[HSE] CaMn2O(PO4)2 in Pnma: largest sphere-integrated Mn moment magnitude = 3.46 μB
[r²SCAN] TiFeRhSn in F-43m: maximum local spin magnetic moment μ_spin within a sphere = 2.20 μB